Simulation summary

CdZn2BeS4 (I-42m) | r2SCAN+rVV10 | ρ 4.13 g cm⁻³ | decomposition energy (negative if stable) 16 meV/atom | cohesive energy 3.58 eV/atom
K2YF5 (Cmcm) | r2SCAN | ρ 2.47 g cm⁻³ | decomposition energy (negative if stable) 82 meV/atom | cohesive energy 4.96 eV/atom; vs experiment: K2YF5 (phase not stated): density 3.1 g/cm³
KScOF2 (P4/mmm) | r2SCAN | ρ 3.25 g cm⁻³ | decomposition energy (negative if stable) 111 meV/atom | cohesive energy 5.45 eV/atom
Ni2RuRe3O11F (Amm2) | r2SCAN | ρ 8.36 g cm⁻³ | decomposition energy (negative if stable) 54 meV/atom | cohesive energy 5.47 eV/atom | DOS(E_F) 0.23 per eV per atom
CaCdSe2 (R-3m) | r2SCAN+rVV10 | ρ 5.32 g cm⁻³ | decomposition energy (negative if stable) 56 meV/atom | cohesive energy 3.71 eV/atom
MnFeCo (P21/m) | r2SCAN | ρ 7.67 g cm⁻³ | decomposition energy (negative if stable) 174 meV/atom | cohesive energy 4.23 eV/atom | DOS(E_F) 0.46 per eV per atom
KSbTe2 (Fd-3m) | r2SCAN+rVV10 | ρ 4.96 g cm⁻³ | decomposition energy (negative if stable) 28 meV/atom | cohesive energy 2.76 eV/atom
Tl2ReO5 (P321) | r2SCAN | ρ 6.83 g cm⁻³ | decomposition energy (negative if stable) 64 meV/atom | cohesive energy 4.61 eV/atom
KGaGe4Se10 (I-4) | r2SCAN+rVV10 | ρ 3.53 g cm⁻³ | decomposition energy (negative if stable) 62 meV/atom | cohesive energy 3.41 eV/atom
Heusler Co2TiSi, NM calculation | r2SCAN | ρ 7.04 g cm⁻³ | cohesive energy 5.22 eV/atom | DOS(E_F) 1.32 per eV per atom
PbSn2Te4 (R-3m) | r2SCAN+rVV10 | ρ 7.00 g cm⁻³ | decomposition energy (negative if stable) 27 meV/atom | cohesive energy 3.15 eV/atom | DOS(E_F) 0.45 per eV per atom
HfHg2B (P-3m1) | r2SCAN | ρ 14.01 g cm⁻³ | cohesive energy 3.77 eV/atom | DOS(E_F) 0.39 per eV per atom
SrCaNi2B2N2 (P4/nmm) | r2SCAN+rVV10 | ρ 4.97 g cm⁻³ | decomposition energy (negative if stable) 24 meV/atom | cohesive energy 5.45 eV/atom | DOS(E_F) 0.12 per eV per atom
La27As26I (Pm-3m) | r2SCAN+rVV10 | ρ 6.88 g cm⁻³ | decomposition energy (negative if stable) 367 meV/atom | cohesive energy 5.07 eV/atom | DOS(E_F) 0.28 per eV per atom
Ca6Au2Si9 (Fmm2) | r2SCAN | ρ 3.95 g cm⁻³ | decomposition energy (negative if stable) 33 meV/atom | cohesive energy 4.21 eV/atom | DOS(E_F) 0.25 per eV per atom
LaAuI2 (C2/m) | r2SCAN+rVV10 | ρ 7.46 g cm⁻³ | decomposition energy (negative if stable) 174 meV/atom | cohesive energy 4.00 eV/atom